Computed values

one-shot HSE06 on r2SCAN+rVV10 orbitals and geometries gives a Pca2_1 Hf0.5Zr0.5O2 (100) slab in vacuum (6 cation layers) (polar axis c, Hf and Zr in alternate planes, 1×2 cell, bare, doped with 1 Ce for Hf per 51 Å² cell, dopants in the outermost cation layer at the face with the lower vacuum level before doping) (remark: not checked against measurements; the doped film is only metastable; includes a lasting rearrangement of the host) a dopant solution energy per Ce atom, fluorite CeO2 consumed and monoclinic HfO2 released of -0.390 eV per Ce.